Calculated properties

DFT (r2SCAN) predicts that the Cu2TlSe2(001) surface (I4/mmm) has a surface energy per unit area of 0.21 J m-2.
DFT (r2SCAN) gives the Ge3P5(10-1) surface (C2/m) a surface energy per unit area of 0.09 J m-2.
r²SCAN+D4 predicts that the Bi2GeS4(0001) surface (R-3m) has a surface energy per unit area of 0.12 J m-2.
DFT (r2SCAN) gives the Nb2Ta5(10-13) surface (P6/mmm) a surface energy per unit area of 2.53 J m-2.
r²SCAN+rVV10 predicts that the (100) surface of TlBi3Te2I6 (Pc) has a surface energy per unit area of 0.10 J m-2.
DFT (r2SCAN) gives the (100) surface of HfTiAl5Si (Pmm2) a surface energy per unit area of 1.83 J m-2.
DFT (r2SCAN) gives the (10-17) surface of V2CH (R-3m) a surface energy per unit area of 2.44 J m-2.
DFT (r2SCAN) predicts that the (100) surface of Hf4InGaC2 (Pmma) has a surface energy per unit area of 1.97 J m-2.
DFT (r2SCAN) gives the FeSc2C2(110) surface (I4/mmm) a surface energy per unit area of 1.24 J m-2.
DFT (r2SCAN) predicts that the Ta3Ge(130) surface (Cmcm) has a surface energy per unit area of 2.32 J m-2.
DFT (r2SCAN) predicts that the ordered Hf0.75Zr0.25Ta2Sb0.75As0.25(001) surface (Pmm2) has a surface energy per unit area of 1.24 J m-2.
r²SCAN+rVV10 gives the (041) surface of TaSe5 (Cmcm) a surface energy per unit area of 0.25 J m-2.
r²SCAN+rVV10 gives the In3O4(111) surface (Fd-3m) a surface energy per unit area of 0.58 J m-2.
DFT (r2SCAN) predicts that the GaZnLi2(331) surface (F-43m) has a surface energy per unit area of 0.91 J m-2.
DFT (r2SCAN) gives the Al4NiMgTl2F18(1-20) surface (P-1) a surface energy per unit area of 0.79 J m-2.
r²SCAN+rVV10 gives the CsRuC3N3(110) surface (Fm-3m) a surface energy per unit area of 1.09 J m-2.